Au-Ag-Sn compound Au₈AgSn₂ (space group C2/m) / PBEsol / V/N: 18 Å^3/atom
LaY₅As₆ (lanthanum yttrium arsenide) (space group C2/m), (010)-plane biaxial strain: +2%, cell clamped out of plane / PBEsol / DOS near EF (about ±0.4 eV): 0.136 states/eV per atom / strain energy per atom: 10.92 meV per atom / average in-plane stress (tensile positive): 3.478 GPa
OsLiAs₂O₆ (space group R3) / AM05 (remark: doubtful: the smearing may have much effect on the result) / maximum spin magnetic moment on a single atom: 1.720 μB
Rb2GeBr2I2 (space group I4/mmm) / r2SCAN / E_f: -1.4 eV/atom
AgInS₂ (silver indium sulfide) (space group P3m1), at the lattice parameters of AgInSe₂ / LDA / lowest zone-centre optic mode frequency (negative when imaginary): 43.65 1/cm
Mg-Pd-Cu compound MgPd₃Cu₂ (space group P3̄m1), +4.5% equibiaxial strain in (101̄0) / rSCAN (remark: doubtful: the k-mesh, or the interpolation on it, may be too coarse) / DOS near EF (about ±0.2 eV): 0.224 states/eV per atom
ZnCd₅S₂Te₄ (space group P3m1) / PBEsol / lowest zone-centre optic mode frequency (negative when imaginary): 18.53 1/cm
Zr-Co-Ag-Au compound Zr₆Co₄AgAu (space group I4/mmm), uniaxially strained by +1% along [001], zero transverse strain / r2SCAN / DOS near EF (about ±0.4 eV): 1.108 states/eV per atom / strain energy per atom: 0.956 meV per atom / uniaxial stress (tension positive): 1.711 GPa
W-Pt-Ag compound WPt₄Ag₃ (space group I4/mmm) / TM / computed VBM–CBM gap: 0.0 eV
SnPb₂SrTe₃S (space group Pm), -2% axial strain in the [100] direction / B3LYP / computed VBM–CBM gap: 1.5 eV
In₈N₃As₄P (space group P3m1) / PBEsol / DOS near EF (about ±0.4 eV): 0.131 states/eV per atom
hexagonal diamond Si (space group P6₃/mmc) / GW (G₀W₀@PBE) / computed minimum direct band gap: 1.659 eV [measured: Si (Fd-3m): smallest direct gap 3.37 eV (298 K)]
ordered In₀.₅Al₃.₅NP₃ (space group Pmm2), +1.2% axial strain in the [010] direction / r2SCAN / lattice constant a: 3.710 Å / cell length b: 7.546 Å / cell length c: 10.38 Å / mass per unit volume: 2.957 g/cc / average nearest-neighbor distance ⟨dNN⟩: 2.177 Å / d_min(Al–first shell): 1.990 Å
SiCl₃ (space group R3̄), -1.6% equibiaxial strain in (0001) / rev-vdW-DF2 / computed VBM–CBM gap: 4.9 eV
Nb-V-Rh compound NbV₄Rh (space group F4̄3m) / optPBE-vdW / computed VBM–CBM gap: 0.0 eV
Ga₂ZnS₂TeSe (space group P1), +1.6% axial strain in the [001] direction / PBEsol / median optical transition energy: 4.767 eV / strain energy per atom: 1.379 meV per atom / uniaxial stress (tension positive): 1.248 GPa